Simulation summary

Crystal & System & Functional & Remark & Result \\
\hline
W(110), with half a layer of O in threefold hollows (2×1) & Si atom (in C3H9Si; bonded to 3 C, and to O of the surface) of the adsorbed product of the step SiMe3(NMe2) → SiMe3* + NMe2*, coverage 0.88 per nm² & PBEsol ΔSCF on r2SCAN+rVV10 geometries & not checked against measurements; the product may have lower forms & core-level Si 2p3/2 binding-energy shift (relative to Si bonded to N and 3 C in gaseous SiMe3(NMe2), after adding the adsorbate-free surface's work function) 0.41 eV \\
beta-Si$_3$N$_4$ (0001) (clean surface) & Si atom (bonded to 2 H and 2 I) of intact adsorbed SiH2I2, surface coverage 0.67 nm⁻² & r2SCAN ΔSCF on r2SCAN+rVV10 geometries & not checked against measurements; the surface is metastable, as it has a lower form; at best metastable, as a reacted form is lower & E$_B$(Si 2p3/2) − E$_B$(Si 2p3/2, Si bonded to 2 H and 2 I in SiH$_2$I$_2$ gas) -0.18 eV; initial-state ΔBE of Si 2p3/2 (reference: Si bonded to 2 H and 2 I in SiH$_2$I$_2$ vapor) 1.34 eV; final-state contribution to the Si 2p3/2 core-level shift relative to Si bonded to 2 H and 2 I in gas-phase SiH$_2$I$_2$ -1.52 eV \\
bare 4H-SiC(11$\bar{2}$0) & Si atom (bonded to 3 C and Cl) of intact adsorbed SiMe3Cl, surface coverage 0.93 nm⁻² & r2SCAN ΔSCF on r2SCAN+rVV10 geometries & not checked against measurements; at best metastable, as a reacted form is lower; less sure, as electrons probably drifted into a level that the hole pulls down & Si 2p3/2 BE shift referenced to Si attached to 3 C and one Cl in chlorotrimethylsilane vapor 0.24 eV; final-state component of the Si 2p3/2 XPS shift relative to Si with 3 C and Cl neighbors in gaseous chlorotrimethylsilane -1.39 eV \\
clean ($\bar{1}$11)-oriented monoclinic ZrO$_2$ surface & Si atom (bonded to 3 H and Si) of intact adsorbed Si2H6, surface coverage 0.75 nm⁻² & r2SCAN ΔSCF on r2SCAN+rVV10 geometries & not checked against measurements; at best metastable, as a reacted form is lower & chemical shift ΔE$_b$ of the silicon 2p3/2 binding energy relative to silicon bonded to 3 hydrogen atoms and to silicon in Si$_2$H$_6$ vapour -1.90 eV; Si 2p3/2 chemical shift in the initial-state approximation, referenced to silicon bonded to 3 H and one Si in the free Si$_2$H$_6$ molecule -0.35 eV; final-state contribution to the Si 2p3/2 core-level shift relative to Si bonded to 3 H and Si in gas-phase Si$_2$H$_6$ -1.55 eV \\
bare (111)-oriented iridium surface & Si atom (bonded to 2 C and 2 Cl) of intact adsorbed SiMe2Cl2, surface coverage 0.98 nm⁻² & RPBE ΔSCF on r2SCAN+rVV10 geometries & not checked against measurements; at best metastable, as a reacted form is lower & core-level Si 2p3/2 binding-energy shift (relative to Si bonded to 2 C and 2 Cl in gaseous SiMe2Cl2, after adding the adsorbate-free surface's work function) -0.93 eV \\
hydroxylated hexagonal La$_2$O$_3$(0001) (10.0 OH/nm²) & Si atom (in SiH3; bonded to 3 H, and to O of the surface) of the adsorbed product of the step O-H* + SiH3(NiPr2) → O-SiH3* + HNiPr2, surface coverage 0.83 nm⁻² & r2SCAN ΔSCF on r2SCAN+rVV10 geometries & not checked against measurements; one of several forms of this termination; the surface is metastable, as it has a lower form; the product may have lower forms; a little less sure, as it converged slowly & Si 2p3/2 CLS (reference: Si bonded to 3 H and N in SiH$_3$(NiPr$_2$) gas) -1.28 eV; ΔE$_{FS}$(Si 2p3/2) vs. Si(3 H, N) in SiH$_3$(NiPr$_2$)(g) -0.95 eV \\
hydroxylated α-Al2O3(0001), with 5.1 terminal OH and 5.1 bridging OH per nm² & Si atom (in SiH3; bonded to 3 H, and to O of the surface) of the adsorbed product of the step O-H* + SiH3(NiPr2) → O-SiH3* + HNiPr2, coverage 0.73 per nm² & PBEsol ΔSCF on r2SCAN+rVV10 geometries & not checked against measurements; the product may have lower forms & Si 2p3/2 CLS (reference: Si bonded to 3 H and N in SiH$_3$(NiPr$_2$) gas) 0.05 eV \\
bare (110)-oriented molybdenum surface & Si atom (bonded to 3 H, and to 3 Mo of the surface) of intact adsorbed SiH3, surface coverage 0.89 nm⁻² & RPBE ΔSCF on r2SCAN+rVV10 geometries & not checked against measurements; at best metastable, as a reacted form is lower & work-function-corrected Si 2p3/2 binding energy shift vs. Si with 4 bonded H neighbours in SiH$_4$ vapour (Φ of the adsorbate-free surface added) -2.92 eV \\
clean Cu$_2$O(111) & Si atom (in C8H21N2Si; bonded to H and 2 N, and to O and Cu of the surface) of reacted SiH2(NEt2)2 (split into C8H21N2Si (on Cu and O) and H (on Cu)), surface coverage 0.81 nm⁻² & HSE06 ΔSCF on r2SCAN+rVV10 geometries & not checked against measurements; another termination may be more stable; the surface is metastable, as it has a lower form; includes a rearrangement of the slab; other products may be lower & ΔE$_B$(Si 2p3/2) referenced to Si bonded to 2 H and 2 N in gas-phase SiH2(NEt2)2 0.83 eV \\
(101)-oriented α-cristobalite SiO$_2$ with surface concentrations of 2.4 × 10¹⁴ OSi(CH3)3/cm² and 2.4 × 10¹⁴ OH/cm² & Si atom (in a molecule with no bond to the surface; bonded to 4 O) of intact adsorbed Si(OEt)4, surface coverage 0.61 nm⁻² & PBEsol ΔSCF on r2SCAN+rVV10 geometries & not checked against measurements; one of several forms of this termination & core-level Si 2p3/2 binding-energy shift (relative to Si bonded to 4 O in gaseous Si(OEt)4) -0.25 eV \\